First-principles data

With hybrid DFT (HSE06), we obtain for Al_Hf in an amorphous HfO2/amorphous SiO2 stack between TiN(001) electrodes with 1.7 excess O per nm² (9.3 Å from the electrode's outer plane at interface 1 (with the amorphous HfO2) and 2.9 Å from the boundary between the oxides, in the amorphous HfO2, at a site bonded to 7 O, 8.6×10¹³ per cm²) (remark: one site in one model; the charge is unsure) a charge state of the defect when the electrode sets the Fermi level of -1 e.